{"formula": "180° domain wall on the (101̄0) plane in wurtzite CuI", "case": "the zigzag inversion boundary IDB*, at -3% biaxial strain across the polar axis", "xc": "r²SCAN+rVV10", "remark": "not checked against measurements; a lower form on the path isn't counted", "domain-wall motion barrier per unit wall area [mJ/m²]": 159.6, "critical field for barrierless motion of the entire domain wall at 0 K [MV/cm]": 39}
{"formula": "the 180° domain wall on (100) in tetragonal KNbO3", "case": "at -3% biaxial strain across the polar axis", "xc": "r²SCAN", "remark": "not checked against measurements; the path didn't fully converge", "domain-wall motion barrier per unit wall area [mJ/m²]": 574.0}
{"formula": "the 180° domain wall on (10-10) in wurtzite GaP", "case": "the zigzag inversion boundary IDB*", "xc": "GGA-PBEsol", "remark": "not checked against measurements", "domain-wall motion barrier per unit wall area [mJ/m²]": 501.2, "change in polarization across the domain wall [μC/cm2]": 189.0}
{"formula": "the 180° domain wall on (110) in tetragonal BaTiO3", "case": "at -1.5% biaxial strain across the polar axis", "xc": "HSE06 on r²SCAN+rVV10 geometries", "remark": "not checked against measurements; may not be converged with the cell's length", "domain-wall motion barrier per unit wall area [mJ/m²]": 71.5}